Relaxed structures from a DFT study of these cases:
- C on O's site with added H near the interface of amorphous SiO2 on amorphous InGaZnO4 (model 2)
- C on O's site near the interface of amorphous SiO2 on amorphous InGaZnO4 (model 2)

They can include metastable forms and reference structures, such as a clean host or a free molecule. Learned potentials proposed many of the starting structures, and made any amorphous part.

A periodic cell (CGa20In20O149Si35Zn20, charge +3, net moment 1 μB), relaxed in r2SCAN:
245
Lattice="11 0 0 0 11 0 0 0 26.7144" pbc="T T T"
O 6.839 1.603 0.016
O 3.451 9.024 0.145
O 7.134 4.05 0.348
Zn 8.966 1.354 0.428
Zn 5.783 0.215 0.631
O 6.91 9.686 0.62
Zn 10.774 3.961 0.661
O 9.739 10.643 0.812
O 6.867 7.091 0.884
Zn 2.646 7.467 1.136
Ga 2.664 10.498 1.122
O 9.713 7.999 1.445
O 4.035 6.236 1.634
Zn 2.364 2.632 1.722
O 9.377 5.182 1.813
O 4.419 10.882 1.827
O 1.319 9.348 1.865
O 1.136 4.176 2.03
In 8.433 9.494 2.114
Zn 0.095 0.075 2.237
O 1.899 0.86 2.237
O 8.574 2.142 2.201
In 6.797 3.241 2.314
Zn 10.758 6.671 2.283
In 5.657 6.992 2.604
O 1.588 6.917 2.824
O 3.47 3.298 3.147
In 2.962 5.312 3.178
O 6.441 8.864 3.289
O 9.485 10.755 3.437
Ga 4.839 10.099 3.491
Ga 8.765 5.277 3.593
O 6.92 5.397 3.553
Ga 1.71 8.635 3.62
O 3.598 8.717 3.686
Ga 9.291 1.67 3.836
In 0.32 3.905 3.931
O 0.187 1.854 3.992
Zn 4.879 2.441 4.063
O 10.319 6.077 4.25
O 6.691 0.224 4.275
Zn 1.957 0.887 4.29
O 9.235 3.643 4.365
O 4.522 6.308 4.396
O 3.976 0.487 4.485
O 1.034 10.063 4.647
C 6.29 1.205 4.921
O 1.771 4.781 5.172
Zn 6.953 8.786 5.239
Ga 5.852 5.274 5.283
Zn 9.97 10.559 5.311
Ga 3.761 7.771 5.448
O 1.814 7.785 5.496
O 8.919 1.364 5.667
O 4.714 3.74 5.675
O 5.094 9.157 5.897
O 8.698 9.164 5.868
O 6.681 6.862 6.114
O 6.244 1.202 6.23
O 2.409 1.833 6.184
Ga 2.913 3.673 6.188
In 0.355 6.336 6.212
O 7.187 4.344 6.288
In 4.188 0.115 6.544
In 9.18 3.349 6.524
Ga 1.172 9.463 6.493
O 0.072 10.966 6.926
O 9.602 5.415 7.015
O 4.011 6.759 7.012
Zn 6.196 3.021 7.322
Ga 7.815 5.913 7.283
O 2.758 9.794 7.306
Zn 8.237 0.61 7.353
Ga 0.933 1.51 7.386
O 0.053 3.122 7.432
Zn 5.596 7.802 7.506
O 10.974 8.283 7.45
Ga 9.149 8.784 7.603
O 2.913 4.143 7.945
O 8.075 2.407 8.121
O 1.154 6.076 8.238
Ga 3.062 6.018 8.396
O 8.226 7.432 8.398
O 4.477 0.646 8.54
O 8.517 10.21 8.579
Zn 3.397 2.516 8.907
Zn 0.314 4.42 8.909
O 1.74 1.422 9.034
O 5.45 3.1 9.047
O 7.265 5.219 8.988
O 5.482 8.816 9.028
In 3.593 9.726 9.233
Ga 0.721 7.806 9.276
O 2.629 7.745 9.574
O 4.306 5.842 9.787
Ga 8.767 6.127 9.824
Ga 8.651 2.7 9.865
Ga 5.747 4.694 9.942
O 10.019 1.477 10.016
O 0.512 9.566 10.026
Zn 9.808 10.533 10.045
O 9.544 4.359 10.176
O 10.353 7.058 10.222
In 5.349 1.365 10.449
Ga 0.742 1.911 10.488
In 6.922 8.811 10.476
O 1.079 3.767 10.759
O 3.708 2.583 10.857
O 7.404 2.108 11.11
O 3.487 10.579 11.091
O 7.901 7.015 11.199
Ga 3.743 7.057 11.177
O 6.076 10.616 11.302
O 8.682 9.673 11.466
Ga 2.767 3.868 11.667
In 1.564 10.073 11.749
O 5.972 4.705 11.753
O 5.36 7.875 11.875
Zn 10.589 4.605 11.969
O 0.894 1.064 12.079
O 3.042 5.63 12.217
In 9.677 7.902 12.253
O 2.743 8.225 12.311
In 7.564 0.312 12.527
Zn 6.979 3.349 12.704
In 6.738 6.345 12.839
O 10.825 6.266 12.821
In 4.358 9.63 12.834
Zn 1.493 7.005 13.213
O 0.31 9.034 13.276
O 2.561 3.378 13.415
O 6.145 1.837 13.484
O 8.138 4.714 13.514
O 10.367 3.424 13.612
O 9.018 0.685 13.812
O 8.194 7.571 13.824
O 2.439 10.467 13.794
In 0.956 2.034 13.905
O 5.68 10.47 14.155
In 3.464 5.007 14.293
O 5.277 6.169 14.394
Si 1.135 9.817 14.482
Si 9.205 4.065 14.59
Si 5.615 0.98 14.775
O 0.174 0.037 14.984
O 2.186 6.459 15.078
Si 9.53 10.968 15.141
O 4.147 1.452 15.276
O 8.951 9.491 15.33
O 8.292 2.992 15.388
Si 8.188 8.084 15.367
O 4.038 8.203 15.575
O 1.641 2.404 15.741
Si 5.302 7.186 15.701
O 1.436 8.863 15.73
O 9.867 4.974 15.768
O 6.616 8.081 15.787
O 6.619 1.125 16.042
Si 2.538 7.733 16.049
Si 3.154 2.343 16.183
O 3.867 3.917 16.151
O 9.214 0.79 16.48
Si 7.998 1.847 16.488
O 8.928 7.224 16.489
O 5.068 6.168 16.933
Si 9.374 5.799 17.087
Si 4.605 4.704 17.434
O 2.566 7.512 17.626
O 3.142 1.925 17.729
O 8.128 5.072 17.818
O 5.848 3.829 17.894
O 7.978 2.428 17.984
O 10.488 6.066 18.22
O 0.725 0.756 18.443
Si 7.359 3.822 18.489
O 3.533 4.843 18.605
Si 1.992 1.739 18.85
Si 2.511 7.923 19.193
O 1.358 3.145 19.334
O 9.804 9.77 19.278
O 2.94 9.451 19.471
Si 10.809 0.034 19.585
Si 10.81 6.53 19.746
O 1.034 7.575 19.71
O 2.846 1.047 20.05
O 7.375 3.859 20.099
Si 3.745 5.446 20.106
O 3.525 7.029 20.051
O 9.89 1.129 20.378
O 5.271 5.305 20.527
O 9.632 7.407 20.462
O 0.168 5.172 20.583
Si 9.231 8.974 20.615
Si 2.49 10.56 20.571
Si 1.263 3.975 20.719
O 0.892 10.471 20.665
O 7.634 9.045 20.969
O 2.701 4.665 21.055
Si 6.418 4.466 21.254
Si 9.339 0.589 21.809
O 7.716 0.546 21.922
O 0.973 2.884 21.891
O 9.743 9.967 21.868
O 3.08 10.373 22.049
O 5.648 3.3 22.074
O 7.232 5.462 22.198
Si 7.182 10.018 22.213
O 5.589 9.917 22.315
O 9.964 1.527 22.971
Si 4.331 10.629 23.007
O 4.688 1.172 23.283
Si 0.364 2.291 23.251
O 9.529 4.975 23.323
O 8.766 7.381 23.287
Si 5.112 2.702 23.444
Si 8.167 5.87 23.431
O 7.753 9.691 23.721
O 3.78 3.432 24.093
O 0.877 6.084 24.143
O 1.192 1.267 24.227
O 0.354 3.521 24.303
Si 8.851 8.642 24.288
Si 10.706 4.981 24.393
O 6.315 2.912 24.537
O 3.978 10.005 24.467
O 3.14 7.449 24.728
O 10.297 9.144 24.737
O 7.444 5.637 24.836
Si 1.963 6.473 25.269
Si 3.992 8.676 25.36
O 5.539 8.216 25.523
Si 3.357 3.644 25.631
O 8.209 8.089 25.733
Si 1.103 1.43 25.842
O 2.649 5.079 25.848
O 10.198 5.13 25.947
Si 6.262 3.038 26.131
O 2.337 2.501 26.318
O 1.466 10.959 26.432
O 4.691 3.34 26.545
O 1.228 7.235 26.519
Si 6.8 8.298 26.491
O 10.781 2.097 26.595
In 8.323 5.798 26.684
In 10.941 9.05 26.663

A periodic cell (CGa20In20O149Si35Zn20, charge +3, net moment 1 μB), relaxed in r2SCAN:
245
Lattice="11 0 0 0 11 0 0 0 26.7144" pbc="T T T"
O 3.433 9.048 0.139
O 7.152 3.913 0.159
Zn 8.857 1.046 0.259
Zn 5.76 0.136 0.692
O 9.663 10.368 0.725
Zn 10.229 3.504 0.841
O 6.818 7.033 0.788
O 6.819 9.577 0.773
Ga 2.541 10.538 1.046
Zn 2.849 7.513 1.236
O 9.838 7.641 1.242
Zn 2.088 2.773 1.636
Zn 0.167 6.281 1.635
O 4.241 0.056 1.745
O 4.182 6.254 1.743
O 0.724 4.282 1.898
O 8.871 5.017 1.891
O 1.278 9.344 1.864
O 8.961 2.21 1.972
Zn 10.98 0.009 2.066
O 1.675 0.938 2.098
In 8.566 9.168 2.096
In 7.231 3.496 2.241
In 5.829 7.008 2.663
O 1.674 6.884 2.827
O 3.308 3.413 2.96
O 9.455 10.818 3.318
In 3.124 5.424 3.376
O 7.149 8.404 3.409
Ga 4.458 10.432 3.468
Ga 1.631 8.608 3.622
O 6.898 5.41 3.716
Ga 8.759 5.498 3.694
O 3.562 8.854 3.657
Ga 9.394 1.741 3.776
Zn 4.784 2.64 3.864
In 0.294 4.119 3.94
O 6.215 0.111 4.075
O 0.226 2.068 4.139
Zn 1.737 0.922 4.183
O 9.175 3.72 4.31
O 10.365 6.141 4.284
O 3.609 0.653 4.517
O 4.585 6.526 4.473
O 0.882 10.063 4.643
C 5.993 1.236 4.684
O 1.776 4.872 5.224
Zn 9.883 10.517 5.183
Zn 6.918 8.873 5.271
O 4.576 3.931 5.417
Ga 5.841 5.353 5.371
O 1.806 7.863 5.487
Ga 3.75 7.915 5.501
O 8.872 1.385 5.568
O 5.064 9.254 5.937
O 6.078 1.27 5.965
O 8.664 9.243 5.967
Ga 2.915 3.759 6.239
O 6.674 6.882 6.245
In 0.348 6.398 6.253
O 2.482 1.94 6.405
In 9.171 3.388 6.446
O 7.116 4.321 6.384
In 4.079 0.246 6.548
Ga 1.088 9.548 6.504
O 10.975 0.094 6.938
O 9.569 5.446 6.998
O 3.967 6.871 7.052
O 2.677 9.886 7.312
Zn 8.838 0.617 7.424
Ga 0.945 1.588 7.443
Zn 6.357 2.837 7.378
Ga 7.788 5.889 7.375
O 0.017 3.171 7.462
Zn 5.589 7.86 7.55
O 10.967 8.328 7.474
Ga 9.124 8.771 7.671
O 2.984 4.231 7.989
O 8.194 2.352 8.102
O 1.145 6.111 8.267
Ga 3.074 6.088 8.437
O 4.491 0.659 8.545
O 8.221 7.424 8.484
O 8.605 10.208 8.678
Zn 3.413 2.552 8.904
Zn 0.303 4.457 8.938
O 5.496 3.075 9.034
O 1.747 1.461 9.09
O 7.317 5.171 9.076
O 5.482 8.838 9.091
In 3.589 9.754 9.221
Ga 0.736 7.834 9.31
O 2.647 7.767 9.591
O 4.363 5.884 9.798
Ga 8.672 2.718 9.876
Ga 8.794 6.133 9.891
Ga 5.748 4.667 9.963
O 10.034 1.484 10.056
O 0.57 9.595 10.05
O 9.584 4.367 10.213
Zn 9.854 10.525 10.155
O 10.373 7.092 10.265
In 5.347 1.345 10.457
Ga 0.747 1.943 10.535
In 6.959 8.82 10.506
O 1.101 3.793 10.791
O 3.765 2.649 10.851
O 7.416 2.124 11.111
O 3.529 10.621 11.089
Ga 3.801 7.077 11.196
O 7.932 7.026 11.256
O 6.107 10.624 11.34
O 8.704 9.676 11.541
Ga 2.792 3.892 11.683
O 5.962 4.712 11.781
In 1.615 10.101 11.775
O 5.405 7.887 11.914
Zn 10.623 4.618 12.006
O 0.918 1.08 12.114
O 3.068 5.656 12.228
In 9.698 7.909 12.319
O 2.791 8.254 12.309
In 7.592 0.34 12.552
Zn 6.981 3.355 12.706
In 4.407 9.654 12.833
In 6.756 6.345 12.872
O 10.859 6.277 12.853
Zn 1.535 7.025 13.197
O 0.352 9.047 13.291
O 2.587 3.393 13.428
O 6.172 1.841 13.507
O 8.151 4.708 13.521
O 10.387 3.433 13.635
O 9.054 0.702 13.832
O 2.476 10.479 13.815
In 0.978 2.053 13.933
O 8.218 7.55 13.877
O 5.695 10.478 14.189
In 3.495 5.022 14.301
O 5.302 6.184 14.43
Si 1.171 9.83 14.501
Si 9.215 4.07 14.602
Si 5.635 0.99 14.8
O 0.206 0.047 15.005
O 2.206 6.473 15.059
Si 9.562 10.973 15.157
O 4.171 1.48 15.294
O 8.981 9.495 15.336
O 8.314 2.993 15.406
Si 8.205 8.095 15.406
O 4.054 8.21 15.614
Si 5.324 7.203 15.737
O 1.662 2.431 15.763
O 9.863 4.998 15.771
O 6.632 8.107 15.821
O 1.46 8.875 15.752
O 6.641 1.127 16.065
Si 2.548 7.728 16.052
Si 3.177 2.37 16.2
O 3.882 3.945 16.166
O 9.238 0.789 16.498
Si 8.023 1.846 16.504
O 8.935 7.245 16.543
O 5.099 6.184 16.97
Si 9.386 5.806 17.104
Si 4.631 4.716 17.452
O 2.546 7.444 17.618
O 3.162 1.953 17.745
O 8.152 5.072 17.848
O 5.874 3.825 17.878
O 8.007 2.427 17.998
O 10.524 6.056 18.215
O 0.725 0.79 18.406
Si 7.375 3.816 18.495
O 3.571 4.836 18.635
Si 1.991 1.761 18.845
Si 2.512 7.906 19.17
O 9.785 9.784 19.207
O 1.364 3.166 19.34
O 2.918 9.452 19.377
Si 10.792 0.047 19.523
Si 10.815 6.534 19.742
O 1.048 7.566 19.727
O 2.828 1.041 20.04
O 3.546 7.046 20.042
O 7.355 3.829 20.102
Si 3.759 5.462 20.129
O 9.87 1.144 20.312
O 9.624 7.422 20.417
Si 9.213 8.987 20.547
Si 2.466 10.536 20.501
O 0.147 5.181 20.595
O 5.276 5.323 20.585
O 0.869 10.461 20.596
Si 1.256 3.998 20.723
O 7.617 9.042 20.905
O 2.687 4.699 21.065
Si 6.407 4.424 21.266
Si 9.291 0.601 21.73
O 7.665 0.544 21.824
O 9.718 9.988 21.792
O 0.951 2.909 21.891
O 5.605 3.25 22.043
O 3.067 10.27 21.958
O 7.274 5.359 22.219
Si 7.167 10.009 22.154
O 5.582 9.833 22.311
O 9.902 1.536 22.901
Si 4.289 10.536 22.945
O 4.638 1.082 23.196
Si 0.318 2.257 23.208
O 8.688 7.393 23.233
Si 5.082 2.601 23.394
Si 8.151 5.874 23.45
O 9.527 5 23.473
O 7.794 9.748 23.654
O 1.156 1.178 24.114
O 3.76 3.317 24.079
Si 8.829 8.647 24.237
O 0.292 3.413 24.341
O 0.878 5.949 24.355
O 3.856 9.923 24.388
O 6.301 2.757 24.474
Si 10.677 4.868 24.562
O 10.326 9.037 24.65
O 7.38 5.722 24.835
O 3.13 7.351 24.828
Si 3.949 8.652 25.35
Si 2.042 6.301 25.405
O 5.515 8.281 25.482
Si 3.367 3.454 25.632
Si 1.023 1.307 25.729
O 8.168 8.203 25.703
O 2.78 4.933 25.932
Si 6.269 2.83 26.073
O 10.153 4.942 26.121
O 2.232 2.391 26.263
O 1.399 10.824 26.304
O 10.648 1.842 26.452
O 4.688 3.03 26.514
Si 6.758 8.299 26.476
O 6.894 1.402 26.645
In 10.965 8.888 26.567
In 8.283 5.787 26.66
O 1.334 7.047 26.696

A periodic cell (CGa20In20O149Si35Zn20, charge +3, net moment 1 μB), relaxed in r2SCAN:
245
Lattice="11 0 0 0 11 0 0 0 26.7144" pbc="T T T"
O 1.379 6.969 0.013
Zn 9.01 0.925 0.103
In 0.062 8.993 0.13
O 6.972 1.179 0.183
O 3.664 9.067 0.217
Zn 10.697 3.314 0.358
O 7.346 3.67 0.412
O 6.648 6.698 0.649
Zn 5.876 10.829 0.913
O 6.894 9.222 1.041
O 9.787 10.446 1.056
Ga 2.612 10.535 1.138
Zn 2.777 7.626 1.305
Zn 0.186 6.169 1.502
O 9.963 7.717 1.492
O 9.602 2.198 1.591
Zn 2.228 2.649 1.613
O 0.777 4.191 1.8
O 3.983 6.224 1.752
O 1.504 9.169 1.816
O 4.29 0.058 1.863
O 8.936 5.281 1.925
O 1.69 0.878 2.14
Zn 10.679 0.685 2.361
In 8.221 3.348 2.447
In 8.665 9.129 2.358
In 5.722 6.816 2.535
O 1.483 6.774 2.933
O 5.856 4.477 3.072
O 3.031 3.325 3.198
C 6.096 3.339 3.317
In 2.933 5.371 3.383
O 7.489 7.39 3.479
Ga 4.552 10.276 3.538
Ga 9.002 6.167 3.567
Ga 1.501 8.525 3.649
O 3.496 8.77 3.698
O 8.942 10.732 3.653
In 0.245 3.721 3.779
O 6.351 10.114 3.825
O 0.147 1.734 4.096
Zn 1.908 0.873 4.281
Zn 4.41 2.479 4.293
O 9.22 4.236 4.259
O 4.54 6.366 4.449
O 10.136 7.13 4.538
O 3.865 0.64 4.589
O 0.929 10.061 4.593
Ga 7.506 0.11 4.955
Zn 10.211 0.284 5.082
Zn 6.797 8.441 5.124
O 1.418 4.797 5.184
Ga 3.67 7.833 5.449
O 1.796 7.83 5.566
O 8.676 1.417 5.713
O 4.226 3.798 5.732
Ga 5.242 5.373 5.939
O 4.966 9.045 6.018
O 8.079 9.587 6.052
O 2.196 1.855 6.234
In 0.156 6.45 6.207
O 6.231 0.964 6.295
Ga 2.442 3.684 6.324
O 6.823 4.34 6.312
O 6.509 6.849 6.285
In 9.056 3.383 6.367
Ga 1.058 9.546 6.459
In 4.348 0.067 6.619
O 10.919 0.024 6.897
O 9.435 5.37 6.952
O 3.993 6.53 6.978
Zn 6.185 2.756 7.304
Ga 7.697 5.864 7.311
O 2.648 9.951 7.282
O 10.918 3.126 7.394
O 10.805 8.413 7.406
Ga 0.808 1.506 7.472
Ga 8.977 8.945 7.546
Zn 8.029 0.671 7.553
Zn 5.508 7.873 7.619
O 8.062 2.528 8.132
O 2.594 4.176 8.084
O 0.985 6.177 8.192
O 8.206 7.469 8.321
Ga 2.902 6.061 8.438
O 4.378 0.696 8.624
O 8.402 10.237 8.746
Zn 3.325 2.537 8.912
Zn 0.271 4.432 8.851
O 5.351 3.143 8.98
O 7.191 5.295 9.041
O 1.646 1.452 9.098
O 5.318 8.868 9.127
Ga 0.608 7.91 9.228
In 3.401 9.826 9.247
O 2.533 7.781 9.471
O 4.218 5.881 9.775
Ga 8.715 6.245 9.808
Ga 8.609 2.82 9.872
Ga 5.659 4.707 9.923
O 0.526 9.678 9.998
O 9.945 1.556 10.075
Zn 9.791 10.594 10.096
O 9.507 4.472 10.162
O 10.28 7.198 10.242
In 5.265 1.408 10.486
Ga 0.668 1.981 10.549
In 6.898 8.931 10.458
O 1.016 3.831 10.779
O 3.671 2.683 10.863
O 7.339 2.196 11.088
O 3.439 10.668 11.121
Ga 3.729 7.107 11.166
O 7.84 7.123 11.186
O 6.05 10.684 11.339
O 8.667 9.754 11.525
Ga 2.701 3.938 11.679
O 5.898 4.768 11.739
In 1.518 10.139 11.788
O 5.316 7.927 11.898
Zn 10.534 4.684 11.951
O 0.848 1.121 12.129
O 3.002 5.697 12.224
O 2.689 8.282 12.229
In 9.624 7.967 12.284
In 7.57 0.412 12.512
Zn 6.907 3.419 12.69
O 10.775 6.328 12.82
In 6.684 6.409 12.819
In 4.333 9.681 12.828
Zn 1.462 7.053 13.166
O 0.291 9.072 13.304
O 2.501 3.446 13.427
O 6.142 1.875 13.478
O 8.072 4.765 13.514
O 10.315 3.494 13.597
O 9.025 0.749 13.812
O 8.149 7.591 13.838
O 2.433 10.467 13.824
In 0.889 2.116 13.94
O 5.632 10.513 14.175
In 3.434 5.06 14.296
O 5.247 6.213 14.407
Si 1.119 9.847 14.516
Si 9.154 4.128 14.579
Si 5.592 1.026 14.769
O 0.163 0.076 15.003
O 2.137 6.511 15.041
Si 9.516 0.001 15.132
O 4.125 1.543 15.223
O 8.928 9.524 15.298
O 8.278 3.038 15.394
Si 8.146 8.126 15.371
O 3.995 8.235 15.593
O 9.827 5.046 15.745
Si 5.27 7.234 15.711
O 1.613 2.467 15.764
O 6.575 8.143 15.792
O 1.4 8.899 15.777
O 6.589 1.179 16.042
Si 2.494 7.749 16.049
Si 3.138 2.396 16.168
O 3.831 3.979 16.171
O 9.184 0.808 16.473
Si 7.983 1.879 16.48
O 8.872 7.276 16.512
O 5.05 6.22 16.952
Si 9.381 5.862 17.085
Si 4.639 4.734 17.429
O 2.529 7.439 17.613
O 3.169 1.901 17.689
O 5.925 3.869 17.771
O 8.202 5.104 17.89
O 8.009 2.446 17.981
O 10.544 6.163 18.164
O 0.747 0.755 18.457
Si 7.388 3.841 18.471
O 3.675 4.787 18.693
Si 2.035 1.727 18.825
Si 2.569 7.877 19.173
O 1.433 3.153 19.285
O 9.866 9.746 19.317
O 2.958 9.428 19.381
Si 10.861 0.02 19.614
Si 10.855 6.516 19.722
O 1.136 7.49 19.784
O 2.907 1.029 20.008
O 3.663 7.033 19.994
O 7.312 3.827 20.072
Si 3.805 5.446 20.176
O 9.931 1.092 20.428
O 0.117 5.109 20.503
O 9.704 7.384 20.481
Si 2.568 10.531 20.51
Si 1.271 3.979 20.662
Si 9.316 8.946 20.66
O 0.973 10.466 20.671
O 5.245 5.243 20.812
O 2.648 4.748 21.055
O 7.732 8.991 21.063
Si 6.521 4.439 21.334
O 1.001 2.869 21.814
Si 9.426 0.535 21.87
O 9.853 9.923 21.911
O 3.241 10.286 21.935
O 7.807 0.475 22.041
O 7.489 5.472 22.085
O 5.973 3.258 22.292
Si 7.295 9.937 22.33
O 5.712 9.766 22.453
O 10.095 1.462 23.017
Si 4.407 10.521 22.993
O 4.806 1.063 23.228
Si 0.515 2.224 23.189
O 9.72 4.933 23.361
Si 8.342 5.812 23.393
O 8.938 7.328 23.396
Si 5.34 2.533 23.555
O 7.903 9.632 23.831
O 1.489 1.168 23.99
O 4.023 3.294 24.196
O 0.533 3.417 24.293
O 1.051 5.953 24.346
Si 8.954 8.561 24.433
O 3.897 9.9 24.407
Si 10.858 4.859 24.468
O 6.472 2.533 24.736
O 7.503 5.489 24.716
O 10.371 9.095 24.934
O 3.288 7.32 24.957
Si 4.081 8.667 25.412
Si 2.169 6.271 25.466
O 5.679 8.376 25.478
Si 1.271 1.149 25.597
Si 3.536 3.414 25.716
O 8.262 7.973 25.846
O 2.874 4.867 25.977
O 10.252 4.903 26.02
O 10.796 1.623 26.088
O 2.378 2.309 26.26
Si 6.386 2.63 26.339
O 1.624 10.724 26.268
In 8.255 5.533 26.587
Si 6.819 8.098 26.555
O 4.805 2.996 26.694

A periodic cell (CGa20In20O149Si35Zn20, charge +3, net moment 1 μB), relaxed in r2SCAN:
245
Lattice="11 0 0 0 11 0 0 0 26.7144" pbc="T T T"
In 8.464 5.815 0.025
Zn 9.019 1.143 0.119
O 3.563 9.076 0.145
O 6.971 1.455 0.175
Zn 10.771 3.506 0.525
O 7.277 3.953 0.508
Zn 5.815 0.087 0.743
O 6.773 6.902 0.729
O 6.764 9.448 0.875
O 9.742 10.52 0.873
Ga 2.571 10.521 1.077
Zn 2.664 7.582 1.192
O 9.793 7.743 1.174
Zn 2.377 2.596 1.562
O 9.582 2.387 1.747
O 3.963 6.276 1.655
O 4.252 0.106 1.781
O 1.435 9.218 1.812
O 1.038 4.091 1.964
O 1.67 0.897 2.144
O 9.072 5.353 2.086
In 8.546 9.143 2.081
Zn 10.661 0.694 2.257
Zn 10.74 6.541 2.31
In 7.963 3.499 2.499
In 5.73 6.686 2.533
O 3.635 3.41 2.72
O 1.506 6.861 2.914
In 2.853 5.284 3.158
O 7.443 7.736 3.436
Ga 4.591 10.341 3.445
O 9.134 10.698 3.412
O 6.744 5.081 3.631
Ga 1.628 8.612 3.621
In 0.046 3.611 3.702
O 3.535 8.865 3.722
Ga 8.473 6.046 3.808
O 6.398 10.47 3.79
Ga 7.722 0.769 3.928
Zn 4.396 2.496 4.093
Zn 1.849 0.814 4.19
O 0.12 1.655 4.234
O 9.139 4.06 4.356
O 4.433 6.37 4.364
O 10.062 6.761 4.378
O 3.826 0.663 4.529
O 0.915 10.042 4.646
O 1.476 4.646 5.039
Zn 10.127 0.101 5.077
Zn 6.905 8.823 5.093
C 6.002 1.965 5.339
Ga 5.655 5.233 5.31
Ga 3.7 7.789 5.441
O 8.482 1.363 5.548
O 4.337 3.849 5.494
O 1.763 7.801 5.511
O 4.986 9.172 5.965
In 0.212 6.329 6.105
O 6.61 6.792 6.08
O 8.343 9.594 6.132
Ga 2.602 3.687 6.215
O 2.336 1.804 6.306
In 9.107 3.307 6.347
O 5.943 1.472 6.377
O 6.967 4.224 6.357
Ga 0.96 9.444 6.471
In 3.923 0.081 6.583
O 10.829 0.031 6.926
O 9.477 5.341 7.006
O 3.976 6.735 7.003
Zn 8.437 0.394 7.348
Ga 7.708 5.852 7.256
Ga 0.828 1.489 7.445
O 10.958 3.104 7.369
O 10.804 8.29 7.434
O 2.496 9.827 7.375
Zn 5.563 7.832 7.467
Ga 8.986 8.764 7.627
Zn 6.548 3.24 7.932
O 2.813 4.157 7.958
O 8.22 2.264 8.119
O 1.056 6.093 8.148
Ga 2.982 6.041 8.378
O 8.098 7.347 8.374
O 4.379 0.587 8.548
Zn 0.202 4.437 8.835
O 8.446 10.092 8.816
Zn 3.342 2.513 8.879
O 1.689 1.412 9.048
O 7.143 5.095 8.994
O 5.396 8.738 9.069
Ga 0.641 7.797 9.239
In 3.511 9.669 9.24
O 5.335 3.037 9.289
O 2.554 7.705 9.547
O 4.202 5.811 9.814
Ga 8.692 6.101 9.808
Ga 8.723 2.626 9.906
O 10.084 1.429 10.076
O 9.503 4.359 10.137
Ga 5.631 4.703 10.084
O 0.537 9.543 10.057
Zn 9.837 10.492 10.134
O 10.262 7.073 10.181
In 6.947 8.873 10.417
In 5.088 1.253 10.6
Ga 0.798 1.93 10.551
O 1.014 3.808 10.757
O 3.463 2.523 10.886
O 7.455 2.136 11.143
O 3.506 10.584 11.107
O 7.834 7.012 11.171
Ga 3.711 7.068 11.184
O 6.092 10.615 11.326
O 8.684 9.668 11.556
Ga 2.684 3.925 11.692
In 1.561 10.084 11.796
O 5.876 4.714 11.87
O 5.324 7.875 11.893
Zn 10.554 4.621 11.951
O 0.911 1.072 12.14
O 2.998 5.671 12.248
In 9.643 7.896 12.261
O 2.713 8.25 12.288
In 7.596 0.364 12.499
Zn 7.008 3.359 12.702
O 10.811 6.284 12.786
In 6.703 6.385 12.86
In 4.356 9.589 12.891
Zn 1.46 7.045 13.243
O 0.31 9.022 13.326
O 6.124 1.839 13.438
O 2.521 3.434 13.443
O 8.135 4.749 13.5
O 10.356 3.457 13.61
O 9.022 0.751 13.819
O 8.175 7.577 13.835
O 2.446 10.442 13.832
In 0.935 2.076 13.951
O 5.651 10.488 14.187
In 3.453 5.051 14.314
O 5.257 6.218 14.425
Si 1.126 9.828 14.525
Si 9.203 4.116 14.586
Si 5.604 1.013 14.757
O 0.169 0.067 14.994
Si 9.52 0.007 15.138
O 2.168 6.507 15.095
O 4.137 1.523 15.221
O 8.935 9.529 15.299
O 8.299 3.054 15.408
Si 8.169 8.125 15.367
O 4.017 8.248 15.591
O 9.882 5.048 15.735
Si 5.288 7.24 15.725
O 1.647 2.471 15.772
O 6.599 8.142 15.787
O 1.415 8.899 15.797
O 6.604 1.197 16.023
Si 2.523 7.767 16.087
Si 3.174 2.397 16.173
O 3.893 3.97 16.169
O 9.193 0.821 16.478
Si 7.991 1.895 16.493
O 8.902 7.271 16.496
O 5.071 6.231 16.964
Si 9.422 5.863 17.074
Si 4.65 4.749 17.452
O 3.201 1.925 17.697
O 2.588 7.522 17.658
O 5.927 3.91 17.875
O 8.238 5.099 17.861
O 7.992 2.458 17.997
O 10.58 6.181 18.149
O 0.764 0.774 18.405
Si 7.42 3.871 18.51
O 3.618 4.837 18.657
Si 2.029 1.764 18.801
O 1.404 3.188 19.24
Si 2.587 7.924 19.233
O 9.865 9.777 19.239
O 3.002 9.459 19.495
Si 10.857 0.05 19.555
Si 10.858 6.556 19.713
O 1.129 7.542 19.786
O 2.882 1.088 20.004
O 3.648 7.038 20.047
O 7.42 3.921 20.116
Si 3.787 5.445 20.163
O 9.923 1.137 20.339
O 9.675 7.425 20.421
O 0.12 5.15 20.496
Si 1.252 3.993 20.636
Si 9.276 8.989 20.576
O 0.946 10.505 20.638
Si 2.544 10.608 20.552
O 5.253 5.212 20.719
O 7.679 9.052 20.928
O 2.646 4.727 21.041
Si 6.516 4.463 21.345
Si 9.378 0.59 21.771
O 0.964 2.864 21.761
O 9.792 9.974 21.825
O 7.755 0.55 21.873
O 3.152 10.495 22.023
O 5.941 3.233 22.222
O 7.327 5.507 22.245
Si 7.218 10.023 22.171
O 5.625 9.893 22.275
O 10.025 1.502 22.942
Si 4.401 10.634 23.003
Si 0.447 2.254 23.143
O 4.887 1.123 23.387
O 9.607 4.974 23.387
O 8.843 7.407 23.351
Si 8.262 5.893 23.49
Si 5.351 2.642 23.574
O 7.796 9.728 23.678
O 1.389 1.208 23.989
O 4.004 3.411 24.137
O 0.472 3.462 24.22
O 0.939 6.012 24.245
Si 8.867 8.697 24.32
O 3.94 9.967 24.404
Si 10.787 4.887 24.451
O 6.497 2.817 24.735
O 3.194 7.395 24.771
O 10.303 9.23 24.767
O 7.562 5.662 24.909
Si 2.058 6.39 25.343
Si 4.006 8.677 25.345
O 5.57 8.266 25.429
Si 1.236 1.269 25.6
Si 3.496 3.561 25.652
O 8.18 8.221 25.762
O 2.766 4.985 25.882
O 10.268 4.916 26.023
O 10.821 1.812 26.195
O 2.408 2.382 26.2
Si 6.378 2.923 26.341
O 1.564 10.822 26.251
Si 6.746 8.219 26.488
O 4.777 3.209 26.634
O 1.314 7.172 26.56
In 0.04 9.02 26.655
